Simulation summary

| Compound | Symmetry | System | Functional | Remark | QTAIM (Bader) net atomic charge of Ca at the saddle point [e] | Local magnetic moment on Ca in the transition state [Bohr magnetons] | Saddle-point relaxation volume [Å³] | Minimum Ca-Ti distance at the transition state [angstrom] | Minimum Ca-Ru distance at the transition state [angstrom] |
|---|---|---|---|---|---|---|---|---|---|
| RuTi | Pm-3m, cubic | vacancy-mediated Ca diffusion, starting from Ca_Ru + V_Ru, lowest-energy pair with Ca moved to the Ti site | DFT (r2SCAN) | a structure wasn't relaxed in its final electronic state | 1.02 | 0 | 12.8 | 2.73 | 3.03 |